1. amorphous Si3N4 with 4.3×10¹⁴ cm⁻² NH2 and 4.3×10¹⁴ cm⁻² NH, reaction [C4H10N]H* + RuO4 → [C4H10N]ORuO2(OH)* at a full inhibitor layer of butylamine (bound by BuNH2 → C4H11N*; 1.7 per nm²), less one molecule per cell,, 1.16 nm² surface unit cell, gas-phase pressure of 10 Pa: transition-state theory on HSE06-D3(BJ)//r2SCAN+rVV10 (remark: not checked against measurements; a higher saddle may lie on the way; a lower path may exist; an unconfirmed saddle; its edge-sharing tetrahedra may be unusually reactive; one patch of a glass that a learned potential made; the slab has a lower form; with estimated vibrations) decadic logarithm of the reverse reaction rate constant, k in s⁻¹, at 250 °C -14.5, log10 of the reaction probability per surface collision at 250 °C -4.7
2. bare TiN(100), reaction MoF6 → MoF6* (between the inhibitors) at a full inhibitor layer of butanal (bound by butanal → C4H7O* + ½ H2; 5.6 per nm²), 1.78 nm² cell, gas at 10 Pa: transition-state theory on r2SCAN+rVV10 (remark: not checked against measurements; from a constrained structure, not a true saddle; the top may be a constrained point on the way into the layer; with estimated vibrations) decadic logarithm of the reverse reaction rate constant, k in s⁻¹, at 400 °C -7.0, log10 of the reaction probability per surface collision at 400 °C -0.1
3. bare Ru(0001), reaction [C6H13S]* + RuO4 → [C6H13S]ORuO3* at a full inhibitor layer of hexanethiol (bound by HexSH → C6H13S* + ½ H2; 5.7 per nm²), 1.57 nm² cell, gas at 10 Pa: transition-state theory on rev-vdW-DF2//r2SCAN+rVV10 (remark: not checked against measurements; each molecule is taken to wait as the bound ion; from a constrained structure, not a true saddle; the top may be a constrained point on the way into the layer; with estimated vibrations) decadic logarithm of the reverse reaction rate constant, k in s⁻¹, at 250 °C 0.0, log10 of the reaction probability per surface collision at 250 °C -5.4
4. amorphous SiO2 with 4.1 OH/nm², reaction O-H* + SiMe2Cl2 → O-SiMe2Cl* + HCl (SiMe2Cl2 = dichlorodimethylsilane), 1.45 nm² surface unit cell, gas-phase pressure of 10 Pa: transition-state theory on optB88-vdW//r2SCAN+rVV10 (remark: r2SCAN+rVV10 missed its lab check on sticking probabilities; one patch of a glass that a learned potential made; the reference surface relaxed to a lower form; the slab has a lower form) decadic logarithm of the reverse reaction rate constant, k in s⁻¹, at 250 °C 1.5, log10 of the reaction probability per surface collision at 250 °C -7.5
5. amorphous Ta2O5 with 4.7 OH/nm², reaction C2H3O2* + H2O → AcOH + OH* at a full inhibitor layer of acetic acid (bound by AcOH + OH* → C2H3O2* + H2O; 3.9 per nm²), 1.27 nm² surface unit cell, gas-phase pressure of 10 Pa: transition-state theory on ωB97M-V//r2SCAN+rVV10 (remark: r2SCAN+rVV10 missed its lab check on layers' densities and losses; one patch of a glass that a learned potential made; the reference surface relaxed to a lower form; the slab has a lower form) decadic logarithm of the reverse reaction rate constant, k in s⁻¹, at 250 °C 13.0, Arrhenius activation energy for desorption of the gaseous product at 250 °C 1.34 eV, log10 k_des (k_des in s⁻¹) for the gaseous product at 250 °C 5.0, log10 of the reaction probability per surface collision at 250 °C -5.6
6. amorphous HfO2 with 6.7 OH/nm², reaction O-H* + Hf(NMe2)4 → O-Hf(NMe2)3* + HNMe2 (Hf(NMe2)4 = tetrakis(dimethylamido)hafnium) at a full inhibitor layer of methanesulfonic acid (bound by MeSO3H + OH* → CH3SO3* + H2O; 4.2 per nm²), 1.19 nm² surface unit cell, gas-phase pressure of 10 Pa: transition-state theory on rev-vdW-DF2//r2SCAN+rVV10 (remark: not checked against measurements; a surface atom is drawn up, over an unknown barrier; from a constrained structure, not a true saddle; one patch of a glass that a learned potential made; other bonds change too; the top may be a constrained point on the way into the layer; with estimated vibrations) decadic logarithm of the reverse reaction rate constant, k in s⁻¹, at 250 °C -1.8
7. Cu2O(100) with 5.6 bridging OH per nm² (a model of copper's native oxide), reaction O-H* + AlMe2(OiPr) → O-AlMe2* + iPrOH (AlMe2(OiPr) = isopropoxodimethylaluminium), 1.43 nm² cell, gas at 10 Pa: transition-state theory on optB88-vdW//r2SCAN+rVV10 (remark: r2SCAN+rVV10 missed its lab check on sticking probabilities) decadic logarithm of the reverse reaction rate constant, k in s⁻¹, at 250 °C 6.5, log10 of the reaction probability per surface collision at 250 °C 0.0
8. AlN(0001), with NH2 on three in four of the top Al atoms and NH3 on the rest, reaction N-H* + Ru(cymene)(chd) → N-Ru(cymene)(chd·H)* (Ru(cymene)(chd) = (1,3-cyclohexadiene)(p-cymene)ruthenium), 1.00 nm² cell, gas at 10 Pa: transition-state theory on rev-vdW-DF2//r2SCAN+rVV10 (remark: this method missed its lab check on sticking probabilities; a higher saddle may lie on the way; a lower path may exist; crowded by its periodic images; includes a surface proton's move; the polar slab has an unscreened field) decadic logarithm of the reverse reaction rate constant, k in s⁻¹, at 250 °C 6.3
9. Co native oxide surface model: wurtzite CoO(0001), 5.7 OH/nm², all bridging, reaction O-H* + Mo(NMe2)4 → O-Mo(NMe2)3* + HNMe2 (Mo(NMe2)4 = tetrakis(dimethylamido)molybdenum), 1.40 nm² surface unit cell, gas-phase pressure of 10 Pa: transition-state theory on rev-vdW-DF2//r2SCAN+rVV10 (remark: this method missed its lab check on sticking probabilities; a spin crossing wasn't calculated; this method nearly closes the oxide's gap) decadic logarithm of the reverse reaction rate constant, k in s⁻¹, at 250 °C 4.7, log10 of the reaction probability per surface collision at 250 °C 0.0
10. pristine W(110), reaction Zr(NMe2)4 → C8H23N4Zr* + H* (by C-H scission; Zr(NMe2)4 = tetrakis(dimethylamido)zirconium) at a full inhibitor layer of acetylacetone (enol) (bound by Hacac → C5H7O2* + ½ H2; 2.7 per nm²), 1.48 nm² surface unit cell, gas-phase pressure of 10 Pa: transition-state theory on optB88-vdW//r2SCAN+rVV10 (remark: not checked against measurements; a product has no bond to the surface, and might desorb; an unconfirmed saddle; with estimated vibrations) decadic logarithm of the reverse reaction rate constant, k in s⁻¹, at 250 °C 5.4
11. pristine Co(0001), reaction MoCl5 → MoCl5* (between the inhibitors) at a full inhibitor layer of acetic acid (bound by AcOH → C2H3O2* + ½ H2; 6.8 per nm²), less one molecule per cell,, 1.47 nm² surface unit cell, gas-phase pressure of 10 Pa: transition-state theory on rev-vdW-DF2//r2SCAN+rVV10 (remark: not checked against measurements; from a constrained structure, not a true saddle; other bonds change too; the inhibitors move aside, over an unknown barrier; the top may be a constrained point on the way into the layer; with estimated vibrations) decadic logarithm of the reverse reaction rate constant, k in s⁻¹, at 400 °C 5.9
12. pristine Mo(110), reaction H2 → H* + H*, 1.12 nm² surface unit cell, gas-phase pressure of 10 Pa: transition-state theory on r2SCAN+rVV10 (remark: this method missed its lab check on barriers) decadic logarithm of the reverse reaction rate constant, k in s⁻¹, at 250 °C 3.1, log10 of the reaction probability per surface collision at 250 °C 0.0
13. pristine Cu(111), reaction HfCp(NMe2)3 → C11H22HfN3* + H* (by C-H scission; HfCp(NMe2)3 = (cyclopentadienyl)tris(dimethylamido)hafnium) at a full inhibitor layer of methanethiol (bound by MeSH → CH3S* + ½ H2; 6.1 per nm²), 1.48 nm² surface unit cell, gas-phase pressure of 10 Pa: transition-state theory on optB88-vdW//r2SCAN+rVV10 (remark: not checked against measurements; other bonds change too; the inhibitors move aside, over an unknown barrier; with estimated vibrations) decadic logarithm of the reverse reaction rate constant, k in s⁻¹, at 250 °C 4.3
14. amorphous TiO2 with 4.1 OH/nm², reaction O-H* + Ru(tmm)(CO)3 → O-Ru(CO)3(tmm·H)* (Ru(tmm)(CO)3 = tricarbonyl(trimethylenemethane)ruthenium) at a full inhibitor layer of aniline (bound by aniline + OH* → C6H6N* + H2O; 2.7 per nm²), 1.46 nm² surface unit cell, gas-phase pressure of 10 Pa: transition-state theory on optB88-vdW//r2SCAN+rVV10 (remark: not checked against measurements; an unconfirmed saddle; one patch of a glass that a learned potential made; other bonds change too; with estimated vibrations) decadic logarithm of the reverse reaction rate constant, k in s⁻¹, at 250 °C -4.5
15. pristine Pt(111), reaction MoO2Cl2 → MoO2Cl* + Cl*, 1.07 nm² surface unit cell, gas-phase pressure of 10 Pa: transition-state theory on rev-vdW-DF2//r2SCAN+rVV10 (remark: this method missed its lab check on sticking probabilities; a higher saddle may lie on the way; a lower path may exist; its electronic state is in doubt) decadic logarithm of the reverse reaction rate constant, k in s⁻¹, at 250 °C 10.4
16. bare TiSi2(001) in the C54 phase, reaction HfCl4 → HfCl3* + Cl* at a full inhibitor layer of trimethoxy(propyl)silane (bound by Si(nPr)(OMe)3 → SiC5H13O2* + CH3O*; 1.3 per nm²), 1.57 nm² surface unit cell, gas-phase pressure of 10 Pa: transition-state theory on rev-vdW-DF2//r2SCAN+rVV10 (remark: not checked against measurements; from a constrained structure, not a true saddle; the inhibitors move aside, over an unknown barrier; the slab has a lower form; with estimated vibrations) decadic logarithm of the reverse reaction rate constant, k in s⁻¹, at 250 °C 9.7, log10 of the reaction probability per surface collision at 250 °C 0.0
17. amorphous Al2O3 with 7.2 OH per nm², reaction MoCl5 → MoCl4* + Cl* at a full inhibitor layer of hexafluoroacetylacetone (enol) (bound by Hhfac + OH* → C5HO2F6* + H2O; 2.7 per nm²), 1.11 nm² cell, gas at 10 Pa: transition-state theory on HSE06-D3(BJ)//r2SCAN+rVV10 (remark: not checked against measurements; a product has no bond to the surface, and might desorb; a surface atom is drawn up, over an unknown barrier; an unconfirmed saddle; one patch of a glass that a learned potential made; other bonds change too; the slab has a lower form; with estimated vibrations) decadic logarithm of the reverse reaction rate constant, k in s⁻¹, at 400 °C -2.2
18. amorphous WO3 with 4.1 OH per nm² (a model of tungsten's native oxide), carrying the product of O-H* + MoO2Cl2 → O-MoO2Cl* + HCl, reaction MoO2Cl* + H2 → MoHO2* + HCl, 1.46 nm² surface unit cell, gas-phase pressure of 10 Pa: transition-state theory on ωB97M-V//r2SCAN+rVV10 (remark: not checked against measurements; a lower path may exist; one patch of a glass that a learned potential made; the precursor's own reaction is doubtful) decadic logarithm of the reverse reaction rate constant, k in s⁻¹, at 250 °C 6.7
19. hydroxylated monoclinic ZrO2(-111), with 4.5 bridging OH per nm², reaction MoCl5 → MoCl4* + Cl* at a full inhibitor layer of acetic acid (bound by AcOH + OH* → C2H3O2* + H2O; 4.5 per nm²), 1.33 nm² cell, gas at 10 Pa: transition-state theory on HSE06-D3(BJ)//r2SCAN+rVV10 (remark: not checked against measurements; a higher saddle may lie on the way; a surface atom is drawn up, over an unknown barrier; an unconfirmed saddle; other bonds change too; with estimated vibrations) decadic logarithm of the reverse reaction rate constant, k in s⁻¹, at 400 °C -4.8